{"compound": "MgBeS2", "space_group": "I-42d", "method": "HSE06", "lattice thermal conductivity along a at 300 K by the Boltzmann equation in HSE06 [W/(m K)]": 26.05, "lattice thermal conductivity along b at 300 K by the Boltzmann equation in HSE06 [W/(m K)]": 26.05, "lattice thermal conductivity along c at 300 K by the Boltzmann equation in HSE06 [W/(m K)]": 21.61, "free path beyond which half of the heat is carried at 300 K by the Boltzmann equation in HSE06 [nm]": 101.8, "mean lattice thermal conductivity with one isotope of each element at 300 K by the Boltzmann equation in HSE06 [W/(m K)]": 25.46, "share of the heat-carrying phonons' scattering that is by four-phonon collisions at 300 K by the Boltzmann equation in HSE06 [%]": 5.8}